[RPBE//rev-vdW-DF2] AlH2(CH2CHCH2)* → AlH2* + CH2CHCH2* on Al/Rh-terminated RhAl(110): E_TS − E_IS, with the adsorbed reactant as initial state = 0.79 eV, E_TS relative to the gas-phase reactant = -1.65 eV
[RPBE//rev-vdW-DF2] elementary step CH2CH* + * → C2H2* + H* on Al3Ta(110) with Al termination: E_TS − E_IS, with the adsorbed reactant as initial state = 1.24 eV
[RPBE//rev-vdW-DF2] the reaction Co(acac)* → Co* + acac* on Co(0001), acac: acetylacetonate (remark: the saddle has no imaginary mode on a rigid slab): E_TS − E_IS, with the adsorbed reactant as initial state = 0.63 eV
[rev-vdW-DF2] Ir(CO)2* → Ir(CO)* + CO* on Ir(111) (remark: this method missed its lab check): E_TS − E_IS, with the adsorbed reactant as initial state = 0.29 eV
[rev-vdW-DF2] dissociation of adsorbed Nb(CH3)2Cl into adsorbed Nb(CH3)Cl and CH3 on the Si-terminated NbSi2(10-12) surface (remark: this method missed its lab check; the surface itself rearranges): E_TS − E_IS, with the adsorbed reactant as initial state = 0.42 eV
[RPBE//rev-vdW-DF2] IrH(PF3)2* → IrH(PF3)* + PF3* on Al/Ir-terminated IrAl(110) (remark: only an estimate, as no saddle converged): E_TS − E_IS, with the adsorbed reactant as initial state = 1.28 eV
[optB88-vdW//rev-vdW-DF2] elementary step H2O* + * → OH* + H* on RuAl(100) with Al termination (remark: the same calculation in rev-vdW-DF2 missed its lab check): E_TS − E_IS, with the adsorbed reactant as initial state = 0.38 eV, E_TS relative to the gas-phase reactant = -0.22 eV
[optB88-vdW//rev-vdW-DF2] the reaction Si(CH3)2* → SiCH3* + CH3* on Ru(0001) (remark: the same calculation in rev-vdW-DF2 missed its lab check): E_TS − E_IS, with the adsorbed reactant as initial state = 0.21 eV
[r2SCAN+rVV10//rev-vdW-DF2] the reaction CH3NC(CH2)NCH3* → CH3NCCH2* + CH3N* on Si-terminated IrSi(011) (axes b < a < c) (remark: the same calculation in rev-vdW-DF2 missed its lab check): E_TS − E_IS, with the adsorbed reactant as initial state = 1.15 eV
[rev-vdW-DF2] reaction Ta((CH3)3CNH)(NH3)* → Ta((CH3)3CNH)(NH2)* + H* on N-terminated ε-TaN(10-11) (remark: this method missed its lab check; the barrier may be too low, as DFT didn't follow the whole path): E_TS − E_IS, with the adsorbed reactant as initial state = 0.50 eV
[RPBE//rev-vdW-DF2] elementary step CNH2* → NH2* + C* on TiN(100) with mixed N/Ti termination: E_TS − E_IS, with the adsorbed reactant as initial state = 0.76 eV
[optB88-vdW//rev-vdW-DF2] reaction cod* → cyclo[CH2CH2CHCHCH2CHCHCH]* + H* on Cu(111), cod: 1,5-cyclooctadiene (remark: the same calculation in rev-vdW-DF2 missed its lab check): E_TS − E_IS, with the adsorbed reactant as initial state = 1.15 eV, E_TS relative to the gas-phase reactant = 0.30 eV
[optB88-vdW//rev-vdW-DF2] the reaction Pt(PF3)3* → Pt(PF3)2* + PF3* on Si-terminated PtSi(011) (axes b < a < c) (remark: the same calculation in rev-vdW-DF2 missed its lab check): E_TS − E_IS, with the adsorbed reactant as initial state = 0.34 eV
[RPBE//rev-vdW-DF2] the reaction BH* → B* + H* on Mo(110) precovered with 8.0 O per nm², 1.12 nm² cell (remark: the barrier may be too high, as the path starts above the reactants' lowest state): E_TS − E_IS, with the adsorbed reactant as initial state = 0.63 eV, reverse barrier height, E_b,rev, from products at infinite separation on the surface = 0.41 eV, TS energy shift, covered minus clean surface, gas-referenced = 0.72 eV
[optB88-vdW//rev-vdW-DF2] SiH3SiH(ads) → SiH3(ads) + SiH(ads) on C49-TiSi2(021) (Si termination, a < c < b) (remark: the same calculation in rev-vdW-DF2 missed its lab check): E_TS − E_IS, with the adsorbed reactant as initial state = 0.49 eV
[rev-vdW-DF2] loss of one H atom from adsorbed CH3CHCH3 to the W(110) surface, leaving CH3CCH3* and H* (remark: this method missed its lab check): E_TS − E_IS, with the adsorbed reactant as initial state = 0.39 eV
[rev-vdW-DF2] reaction chain-C6* → CCCCC* + C* on Al-terminated θ-CuAl2(001), chain-C6: a chain of bare carbon atoms (remark: this method missed its lab check; the surface itself rearranges): E_TS − E_IS, with the adsorbed reactant as initial state = 1.47 eV
[r2SCAN+rVV10//rev-vdW-DF2] TiI4* → TiI3* + I* on Si/Ti-terminated Ti5Si3(0001) (remark: the same calculation in rev-vdW-DF2 missed its lab check; run without spin, with rev-vdW-DF2's change with spin added; the program warned about an electronic state; the barrier may be far too high, as the path may not begin at the reactant's lowest pose; it probably has a faster way to split): E_TS − E_IS, with the adsorbed reactant as initial state = 0.79 eV, E_TS relative to the gas-phase reactant = -2.96 eV
[optB88-vdW//rev-vdW-DF2] reaction Rh(C2H4)2(Cp)* → Rh(cyclo[CCHCHCHCH])(C2H4)2* + H* on Rh(211) precovered with 15.7 H per nm², 1.78 nm² cell (remark: the same calculation in rev-vdW-DF2 missed its lab check on clean surfaces' barriers): E_TS − E_IS, with the adsorbed reactant as initial state = 0.56 eV
[RPBE//rev-vdW-DF2] dissociation of adsorbed MoO2(NH3) into adsorbed MoO(NH3) and O on Mo/N-terminated β-Mo2N(001): E_TS − E_IS, with the adsorbed reactant as initial state = 1.45 eV
[optB88-vdW//rev-vdW-DF2] WOF(ads) → WF(ads) + O(ads) on Si-terminated tetragonal WSi2(112) (remark: the same calculation in rev-vdW-DF2 missed its lab check): E_TS − E_IS, with the adsorbed reactant as initial state = 1.22 eV
[rev-vdW-DF2] surface reaction HCN_ads → CH_ads + N_ads on HfN(100) terminated by both Hf and N atoms (remark: this method missed its lab check; the program warned about an electronic state; a much lower path may exist): E_TS − E_IS, with the adsorbed reactant as initial state = 2.50 eV, E_TS relative to the gas-phase reactant = 0.69 eV
[optB88-vdW//rev-vdW-DF2] reaction Al(dmap)(CH3)* → Al(dmap)* + CH3* on Al/Ni-terminated NiAl(110), dmap: 1-dimethylamino-2-propoxide (remark: the same calculation in rev-vdW-DF2 missed its lab check): E_TS − E_IS, with the adsorbed reactant as initial state = 1.18 eV
[r2SCAN+rVV10//rev-vdW-DF2] CH2CH* → CH2C* + H* on Al/Sc-terminated Al3Sc(111) (remark: the same calculation in rev-vdW-DF2 missed its lab check): E_TS − E_IS, with the adsorbed reactant as initial state = 1.10 eV
[RPBE//rev-vdW-DF2] the reaction SiH2OC(CH3)(CHC(CH3)(O))* → acac* + SiH2* on Si-terminated CoSi2(111), acac: acetylacetonate: E_TS − E_IS, with the adsorbed reactant as initial state = 0.71 eV
[r2SCAN+rVV10//rev-vdW-DF2] the reaction cyclo[C(CH2CH3)(SiI)CHCHCHCH]* → cyclo[C(CH2CH3)(Si)CHCHCHCH]* + I* on Ru/Si-terminated CsCl-type RuSi(110) (remark: the same calculation in rev-vdW-DF2 missed its lab check; close to its periodic image, so may depend on the cell's size; DFT didn't follow the whole path): E_TS − E_IS, with the adsorbed reactant as initial state = 0.27 eV
[optB88-vdW//rev-vdW-DF2] reaction H2* → 2 H* on Ni/Si-terminated NiSi(111) precovered with 2.6 Si per nm², 1.16 nm² cell (remark: the same calculation in rev-vdW-DF2 missed its lab check on clean surfaces' barriers): E_TS − E_IS, with the adsorbed reactant as initial state = 0.57 eV, reverse barrier height, E_b,rev, from products at infinite separation on the surface = 1.20 eV, E_TS relative to the gas-phase reactant = 0.49 eV
[r2SCAN+rVV10//rev-vdW-DF2] the reaction SiBrCH3* → SiCH3* + Br* on Si-terminated tetragonal MoSi2(112) (remark: the same calculation in rev-vdW-DF2 missed its lab check): E_TS − E_IS, with the adsorbed reactant as initial state = 0.25 eV
[RPBE//rev-vdW-DF2] the reaction Al(CH3)2Cl* → Al(CH3)Cl* + CH3* on Al/Co-terminated CoAl(110) (remark: it probably has a faster way to split): E_TS − E_IS, with the adsorbed reactant as initial state = 0.33 eV, E_TS relative to the gas-phase reactant = -0.20 eV